Computed values

According to HSE12, the hexagonal O3 Ru1(11-20) surface (P6<sub>3</sub>22) (4.7 Å film) has an ionization potential of 7.2 eV.

At the DFT-PBEsol level, a neutral Cd-on-Zn antisite (site 2 of 2) in CdZn5O6 (P31m) (36-atom cell, from the pure elements) shows a defect formation energy of 1.0 eV.